{"compound": "SrPdP", "space_group": "P63/mmc", "system": "As substituting for P, 1 in 8", "method": "optB88-vdW", "remark": "doubtful", "density of states within about 0.4 eV of the Fermi level [states/eV per atom]": 0.547}